- tetragonal Mg<sub>7</sub>InSn<sub>2</sub> [No. 139], neutral Mg antisite on the Sn site, pure-element reservoirs, 30-atom supercell: SevenNet-l3i5 (machine-learned potential) (remark: doubtful: it relaxed to a cell whose proportions differ from the given one's by over 8%) formation energy 1.18 eV
- orthorhombic CuGeO<sub>3</sub> [No. 51], B substitutional on Ge, sublattice concentration 1/8: N12 (remark: not the ground state; doubtful: it includes the strain energy of another functional's geometry) substitution energy -1.11 eV
- cubic ZnGa<sub>2</sub>Se<sub>4</sub> [No. 227]: DFT (r2SCAN) formation energy -0.63 eV per atom
- tetragonal Zr<sub>4</sub>TiZn [No. 123], (110)-oriented surface, 8.7-Å-thick slab: DFT (LDA) density of states within about 0.2 eV of the Fermi level 1.491 states/eV per atom
- Nb<sub>5</sub>Ni, film, in (010) orientation,, slab thickness ca. 13 Å, Miller indices {110} in the underlying cubic lattice, Ta substitution at the outermost Nb positions: HISS+SOC calculated band gap 0.00 eV
- tetragonal UCuPO [No. 129], Mn substitutional on Cu, sublattice concentration 1/8: hybrid DFT (HSE06) net spin moment of the cell 20.59 μB, largest spin moment on one atom 3.411 μB
- rhombohedral CaPd<sub>4</sub>Ga<sub>2</sub>Al [No. 166]: DFT (PBEsol) lowest optical phonon at the zone centre (negative if imaginary) 64.01 cm⁻¹
- tetragonal TiZn [No. 123], (101)-oriented surface, 18.0-Å-thick slab: DFT (LDA) density of states within about 0.2 eV of the Fermi level 1.235 states/eV per atom